{"formula": "monoclinic Na6AsPS8", "sg": "Pm, #6", "xc": "HSE06", "formation energy [eV/atom]": -0.88}
{"formula": "tetragonal ordered Ba0.5Ca0.5(100) surface", "sg": "P4/nmm, #129", "case": "9.3 Å film", "xc": "HSE12s", "WF [eV]": 2.51}
{"formula": "rhombohedral W5Ta2(0001) surface", "sg": "R-3m, #166", "case": "6.4 Å film", "xc": "LDA", "WF [eV]": 4.50}
{"formula": "Cu3Au-type Ir3Ti", "case": "substitutional Y impurity at the Ti site (YTi), 1 in 8", "xc": "SevenNet-l3i5 (machine-learned potential)", "substitution energy E_sub [eV]": 1.30}
{"formula": "trigonal CuPt2", "sg": "P3m1, #156", "case": "substitutional Ag impurity at the Pt site (AgPt) (site 1 of 4), 1 in 24", "xc": "r2SCAN", "density of states within about 0.4 eV of the Fermi energy [states/eV per atom]": 0.746}
{"formula": "rhombohedral CoIrLa6", "sg": "R-3, #148", "case": "substitutional Ni impurity at the Co site (NiCo), 1 in 4", "xc": "r2SCAN", "substitution energy E_sub [eV]": -0.35}
{"formula": "orthorhombic Ni4Pt2FeMn", "sg": "Pmm2, #25", "case": "neutral vacant Mn site (VMn), 32-atom cell", "xc": "r2SCAN", "density of states within about 0.4 eV of the Fermi energy [states/eV per atom]": 0.586, "electron spin polarization in an energy window around EF [%]": -40.28, "total magnetic moment per cell [μB]": 38.54, "largest on-site spin moment [μB]": 3.881}
{"formula": "triclinic MnLiNaI3Br", "sg": "P1, #1", "xc": "vdW-DF-C09", "magnetic moment per atom [Bohr magnetons per atom]": 0.71}
{"formula": "In6NP5", "sg": "Pmm2", "case": "Sn substituting for In (site 4 of 4), 1 in 12", "xc": "N12", "remark": "doubtful: it includes the strain energy of another functional's geometry", "substitution energy E_sub [eV]": 0.53}
{"formula": "orthorhombic BiGaO4", "sg": "Cmmm, #65", "xc": "PBEsol", "volume [A^3/atom]": 11.9}
{"formula": "tetragonal Cu4RuY5(110) surface", "sg": "P4/mmm, #123", "case": "9.6 Å film", "xc": "HSE06", "calculated band-gap energy [eV]": 0.00}
{"formula": "trigonal InTiHfN(10-10) surface", "sg": "P-3m1, #164", "case": "8.2 Å film", "xc": "HSE12", "WF [eV]": 3.84}
{"formula": "tetragonal Pb2Lu(100) surface", "sg": "I4/mmm, #139", "case": "5.8 Å film", "xc": "HISS", "WF [eV]": 3.23}
{"formula": "tetragonal TaHfSe", "sg": "P4/nmm, #129", "case": "nanosheet, 3 layers", "xc": "HSE03", "density of states within about 0.2 eV of the Fermi energy [states/eV per atom]": 0.495}
{"formula": "tetragonal PdNi5Ti2", "sg": "I4/mmm, #139", "xc": "PBEsol", "TiPd3–TiNi3 mixing energy (Pm-3m endmembers as reference) [meV/atom]": 31.61}
{"formula": "ZnCaAsCl", "case": "nanosheet", "xc": "N12", "electron affinity χ [eV]": 3.78}
{"formula": "trigonal Pt2CoO6(10-11) surface", "sg": "P-31m, #162", "case": "12.0 Å film", "xc": "HISS", "remark": "doubtful", "calculated band-gap energy [eV]": 0.38}
{"formula": "tetragonal Ag3MgCa4", "sg": "P4/mmm, #123", "case": "neutral Mg antisite on the Ca site (MgCa), 32-atom cell, from the pure elements", "xc": "r2SCAN+SOC", "remark": "doubtful: it includes the strain energy of another functional's geometry", "energy of formation [eV]": 0.26}
{"formula": "TiCoSi", "sg": "P-62m", "xc": "LDA", "remark": "doubtful: the average over energy may be far from the value at the Fermi level itself, and can even change the other way", "density of states within about 0.4 eV of the Fermi energy [states/eV per atom]": 0.727}
{"formula": "tetragonal AlHf2Ge4", "sg": "P-4m2, #115", "case": "substitutional W impurity at the Hf site (WHf), 1 in 8", "xc": "SevenNet-l3i5 (machine-learned potential)", "substitution energy E_sub [eV]": 1.78}
{"formula": "monoclinic Sc6CN2(100) surface", "sg": "C2/m, #12", "case": "20.6 Å film", "xc": "LDA", "remark": "doubtful: it includes the strain energy of another functional's geometry", "surface energy σ [J/m2]": 1.43}
{"formula": "PdPtGe", "sg": "P63mc", "xc": "PBEsol", "density of states within about 0.2 eV of the Fermi energy [states/eV per atom]": 0.343, "isotropic shear modulus μ (Hill approximation) [GPa]": 55.05, "Young's modulus E in the Hill approximation [GPa]": 149.3, "elastic stiffness c11 [GPa]": 283.7, "elastic stiffness c12 [GPa]": 172.1, "elastic stiffness c13 [GPa]": 143.5}
{"formula": "MoVSe3Te", "sg": "P3m1", "case": "Sb substituting for V, 1 in 4", "xc": "HSE06", "total magnetic moment per cell [μB]": 3.981, "largest on-site spin moment [μB]": 1.522}
{"formula": "tetragonal In4Ba9(101) surface", "sg": "I4/m, #87", "case": "5.4 Å film", "xc": "r2SCAN", "WF [eV]": 2.25}
{"formula": "triclinic Ga6In2AsSb7", "sg": "P1, #1", "case": "substitutional Mg impurity at the In site (MgIn) (site 2 of 2), 1 in 6", "xc": "r2SCAN+D3(BJ)-ATM+SOC", "remark": "doubtful: it includes the strain energy of another functional's geometry", "substitution energy E_sub [eV]": -0.07}
{"formula": "tetragonal Al2Ru", "sg": "I4/mmm, #139", "case": "substitutional Pt impurity at the Al site (PtAl), 1 in 18", "xc": "r2SCAN", "calculated energy gap between occupied and unoccupied states [eV]": 0.000}
{"formula": "orthorhombic Ca2PF", "sg": "Pmmn, #59", "xc": "SevenNet-l3i5 (machine-learned potential)", "volume [A^3/atom]": 22.0}
{"formula": "MgNiN", "sg": "P4/mmm", "xc": "HSE06", "remark": "doubtful", "magnetic moment per atom [Bohr magnetons per atom]": 0.34}
{"formula": "tetragonal Ag2BaF8", "sg": "I422, #97", "case": "substitutional Zn impurity at the Ag site (ZnAg), 1 in 6", "xc": "LDA+U", "calculated energy gap between occupied and unoccupied states [eV]": 0.147}
{"formula": "monoclinic PdSe2O5", "sg": "C2/c, #15", "xc": "HSE06", "calculated largest spacing between adjacent energy levels near the Fermi level [eV]": 2.835, "calculated energy gap between occupied and unoccupied states [eV]": 2.835}
{"formula": "InCuAuY", "case": "(110) slab, about 10 Å thick, with Ag for the outermost Au", "xc": "r2SCAN", "density of states within about 0.2 eV of the Fermi energy [states/eV per atom]": 0.578}
{"formula": "monoclinic Pd3NiZrHf2As4", "sg": "Cm, #8", "xc": "B1WC", "calculated band-gap energy [eV]": 0.89}